DFT results

1. F⁻ formation from gaseous CF3CH2OH by electron-induced ion-pair dissociation, leaving CF2CH2OH⁺, parent molecule: 2,2,2-trifluoroethanol: r²SCAN-D4//ωB97X-D3(BJ) (remark: not checked against measurements) thermodynamic energy threshold E_thr at 0 K 9.88 eV
2. gas-phase ion-pair formation e⁻ + Ge(NMe2) → Ge⁺ + NMe2⁻ + e⁻: PBE0-D3(BJ)//ωB97X-D3(BJ) (remark: not checked against measurements) thermodynamic energy threshold E_thr at 0 K 10.56 eV
3. gas-phase dissociative electron attachment e⁻ + In(CH2Ph)Cl2 → InCl2⁻ + CH2Ph: B2GP-PLYP-D3(BJ)//ωB97X-D3(BJ) (remark: not checked against measurements; spin-contaminated) thermodynamic energy threshold E_thr at 0 K -1.03 eV
4. gas-phase electron-impact dissociative ionization e + InBr2I → InBrI⁺ + Br + 2e: CCSD(T)//ωB97X-D3(BJ) (remark: not checked against measurements) thermodynamic energy threshold E_thr at 0 K 10.71 eV
5. gas-phase ion-pair formation e⁻ + RhMe3 → RhMe2⁺ + CH3⁻ + e⁻: ωB97M-V//ωB97X-D3(BJ) (remark: not checked against measurements; a ground state's spin is unsure) thermodynamic energy threshold E_thr at 0 K 10.34 eV
6. gas-phase electron-impact dissociative ionization GeClBr + e⁻ → Cl⁺ + GeBr + 2e⁻: B2GP-PLYP-D3(BJ)//ωB97X-D3(BJ) (remark: not checked against measurements) thermodynamic energy threshold E_thr at 0 K 16.88 eV
7. ion-pair production in the gas phase (e + TiCl(OH)3 → TiCl(OH)2⁺ + OH⁻ + e): CCSD(T)//ωB97X-D3(BJ) (remark: not checked against measurements; some of this molecule's thresholds have a large triples correction) thermodynamic energy threshold E_thr at 0 K 10.69 eV
8. Cl⁻ formation from gaseous SnCl3I by electron-induced ion-pair dissociation, leaving SnCl2I⁺: PBE0-D3(BJ)//ωB97X-D3(BJ) (remark: not checked against measurements) thermodynamic energy threshold E_thr at 0 K 8.20 eV
9. gas-phase ion-pair formation e⁻ + Ta(O)Me → TaO⁺ + CH3⁻ + e⁻: B2GP-PLYP-D3(BJ)//ωB97X-D3(BJ) (remark: not checked against measurements) thermodynamic energy threshold E_thr at 0 K 10.48 eV
10. gas-phase dissociative electron attachment e⁻ + GaMe(OAc) → Ga(OAc) + CH3⁻: B2GP-PLYP-D3(BJ)//ωB97X-D3(BJ) (remark: not checked against measurements) thermodynamic energy threshold E_thr at 0 K 1.08 eV
11. gas-phase dissociative electron attachment e⁻ + GaMe2(NEt2) → GaMe(NEt2)⁻ + CH3: B2GP-PLYP-D3(BJ)//ωB97X-D3(BJ) (remark: not checked against measurements) thermodynamic energy threshold E_thr at 0 K 2.01 eV
12. gas-phase dissociative ionization e⁻ + ZrCp(NH2) → Zr(NH2) + Cp⁺ + 2 e⁻: B2GP-PLYP-D3(BJ)//ωB97X-D3(BJ) (remark: not checked against measurements; a ground state's spin is unsure; spin-contaminated) thermodynamic energy threshold E_thr at 0 K 12.88 eV
13. the gas-phase dissociative ionization e⁻ + WHCl2 → WCl2 + H⁺ + 2 e⁻: r²SCAN-D4//ωB97X-D3(BJ) (remark: not checked against measurements; a ground state's spin is unsure) thermodynamic energy threshold E_thr at 0 K 16.56 eV
14. gas-phase dissociative electron attachment e⁻ + Cu(hfac) → Cu⁻ + hfac, hfac: hexafluoroacetylacetonato: ωB97M-V//ωB97X-D3(BJ) (remark: not checked against measurements) thermodynamic energy threshold E_thr at 0 K 2.68 eV
15. the gas-phase ion-pair formation e⁻ + WO2Br2 → WOBr2⁺ + O⁻ + e⁻: ωB97M-V//ωB97X-D3(BJ) (remark: not checked against measurements) thermodynamic energy threshold E_thr at 0 K 13.96 eV
16. gas-phase electron-impact dissociative ionization e + C2F5CN → CF2CF2CN⁺ + F + 2e, parent molecule: pentafluoropropionitrile: ωB97M-V//ωB97X-D3(BJ) thermodynamic energy threshold E_thr at 0 K 14.66 eV
17. ion-pair production in the gas phase (e + Sn(OH)4 → Sn(OH)3⁺ + OH⁻ + e): CCSD(T)//ωB97X-D3(BJ) (remark: not checked against measurements) thermodynamic energy threshold E_thr at 0 K 10.13 eV
18. gas-phase dissociative ionization e⁻ + HfCl4(thf) → HfCl4 + THF⁺ + 2 e⁻, thf: tetrahydrofuran: r²SCAN-D4//ωB97X-D3(BJ) (remark: not checked against measurements) thermodynamic energy threshold E_thr at 0 K 9.84 eV
19. electron-impact cracking of Mo(C4H6)(CO)2 gas to Mo(C4H6)(CO)⁺ + CO + 2e⁻, ligand: butadiene: r²SCAN-D4//ωB97X-D3(BJ) (remark: not checked against measurements; a ground state's spin is unsure) thermodynamic energy threshold E_thr at 0 K 8.82 eV
20. the gas-phase dissociative electron attachment e⁻ + SnMe3(NHMe) → SnMe2(NHMe)⁻ + CH3: ωB97M-V//ωB97X-D3(BJ) (remark: not checked against measurements) thermodynamic energy threshold E_thr at 0 K 1.21 eV
21. gas-phase dissociative electron attachment e⁻ + MoO2EtCl → MoO2Cl⁻ + C2H5: B2GP-PLYP-D3(BJ)//ωB97X-D3(BJ) (remark: not checked against measurements; a ground state's spin is unsure) thermodynamic energy threshold E_thr at 0 K 0.68 eV
22. gas-phase ion-pair formation e⁻ + LaCl2(OMe) → LaCl2⁺ + OCH3⁻ + e⁻: r²SCAN-D4//ωB97X-D3(BJ) (remark: not checked against measurements) thermodynamic energy threshold E_thr at 0 K 9.28 eV
23. gas-phase dissociative electron attachment e⁻ + SiCl3(acac) → SiCl2(acac)⁻ (rearranged) + Cl, acac: acetylacetonato: B2GP-PLYP-D3(BJ)//ωB97X-D3(BJ) (remark: not checked against measurements) thermodynamic energy threshold E_thr at 0 K 1.75 eV
24. gas-phase dissociative ionization e⁻ + B(iPr)Cl2 → B(iPr)Cl⁺ + Cl + 2 e⁻: CCSD(T)//ωB97X-D3(BJ) (remark: not checked against measurements) thermodynamic energy threshold E_thr at 0 K 11.69 eV